First-principles data

O-terminated TiN(111) with 1 ML O on the sites of the next N layer and H on 1/3 of the O atoms, reaction O-H* + AlMe2(OiPr) → O-AlMe(OiPr)* + CH4 (AlMe2(OiPr) = isopropoxodimethylaluminium), supercell area 0.93 nm², p<sub>gas</sub> = 10 Pa | transition-state theory on optB88-vdW//r²SCAN+rVV10 (remark: r2SCAN+rVV10 missed its lab check on sticking probabilities) | log10 of the reaction probability per collision (250 °C): 0.0
clean W(110) surface, reaction Hf(NO3)4 → HfN3O10* + O* + NO* (in which further bonds part too), supercell area 1.13 nm², p<sub>gas</sub> = 10 Pa | transition-state theory on rev-vdW-DF2//r²SCAN+rVV10 (remark: this method missed its lab check on sticking probabilities; a lower, reacted state exists; an upper limit; no saddle was found) | log10 of the reaction probability per collision (250 °C): 0.0